Si₂Ti (space group Fddd, No. 70), free-standing (001) nanofilm (thickness 1.07 nm), a < b < c setting, 5 atomic layers thick, ordered Cl adlayer on the top surface at 5.1 atoms/nm², T = 300 K, transport along [100] by RPBE on rescaled r2SCAN geometries (remark: not checked against measurements) -> Sharvin conductance per unit width 5.39 G₀/nm, specific ballistic conductance G_b/A 0.388 ×10¹⁵ S/m², bulk-normalized ballistic conductance per area 0.586, σ/σ_bulk in the constant relaxation time approximation with τ = τ_bulk 0.389
reaction of Al(CH₃)₂(OH) with H₂O to form Al(CH₃)(OH)₂ and CH₄ in the gas phase by ωB97X-D3(BJ) -> length of the newly formed Al–O bond in the first product 1.70 angstrom, Mayer bond order (MBO) of the newly formed Al–O bond in the first product 1.22, Hirshfeld charge of Al in the first product 0.66 e, length of the newly formed H–C bond in the second product 1.10 angstrom, BO_Mayer(H–C) of the new bond in product 2 1.00
clean (111) surface of palladium, surface Pd atom (bonded to 9 Pd, and to C of the adsorbate; level with the adsorbate-free surface's top heavy atom; Pd-Pd 2.76 to 2.79 Å, Pd-adsorbate C 2.22 Å) beside intact adsorbed Ru(EtCp)2, adsorbed at an areal density of 0.95/nm² by r2SCAN on r2SCAN+rVV10 geometries (remark: partly dissociated, with a bond stretched by over 18%) -> initial-state Bader charge of Pd (no core hole) 0.01 e, Bader atomic charge q(Pd) in the core-hole final state, hole charge counted 0.20 e
beta-N₄Si₃, C replacing N adjacent to C replacing Si, ground-state configuration in each charge state by DD-r2SCAN (remark: not checked against measurements) -> lowest principal value of the elastic dipole tensor for q = -1, E_F = E_VBM (positive = expansive) -11.6 eV, second-largest principal value of the elastic dipole tensor P_ij at q = -1 with the Fermi level at the valence band edge (positive sign for expansion) -3.4 eV, highest principal component of the elastic dipole tensor, P_max (charge state -1, Fermi level at the valence band maximum, positive for expansion of the host) 6.9 eV
a-In–Ga–Zn–O with cation ratio In:Ga:Zn = 3:2:1, O atom (of a hydroxyl; neighbours In at 2.20 Å (which has 6 O), In at 2.21 Å (5 O); H at 1.002 Å; 1.0 Å from the defect) at interstitial H (charge +1; as a hydroxyl; nearest metals In at 2.4 Å, In at 2.6 Å, Ga at 3.0 Å, In at 3.1 Å and In at 3.3 Å) by r²SCAN (remark: not checked against measurements; a learned potential made the glass; without the cell's charged background, about 0.2 eV higher per unit of positive charge; with the core hole its sign may differ) -> initial-state O 1s binding energy relative to the average for oxygen in the defect-free film 0.50 eV, initial-state chemical shift of the O 1s XPS binding energy from the same atom's defect-free value 0.45 eV
a free-standing (101) film of 8 cation layers cut from polar orthorhombic (Pca21) ZrO2, polar axis c, with 1 × (O added as a peroxide) on each face per 37 Å² cell by r2SCAN+rVV10 (remark: not checked against measurements; it may have no barrier to the lower form; only metastable) -> CN_eff (cation layer 7 from the polarization's positive face) 6.0, CN_eff (cation layer 8 from the polarization's positive face) 5.5
Al₃Pd₂ (space group P-3m1, No. 164), free-standing (11-20) nanofilm (thickness 1.05 nm), at 300 K, for charge transport in the [0001] direction in a slab of 5 atomic planes by RPBE on rescaled r2SCAN geometries (remark: not checked against measurements) -> Sharvin conductance per unit width 6.23 G₀/nm, specific ballistic conductance G_b/A 0.452 ×10¹⁵ S/m², bulk-normalized ballistic conductance per area 0.991, σ/σ_bulk in the constant relaxation time approximation with τ = τ_bulk 0.775
the reaction NbBr5* → NbBr4* + Br* on Si-terminated NbSi2(10-12) precovered with 3.3 N(CH3)2 per nm², 1.53 nm² cell by RPBE//rev-vdW-DF2 (remark: the saddle has no imaginary mode on a rigid slab; the search may have missed a lower arrangement of the layer) -> transition-state level on the energy profile, with the gas-phase reactant as zero 0.63 eV, transition-state energy relative to that on the clean surface, both referenced to the gas phase 1.59 eV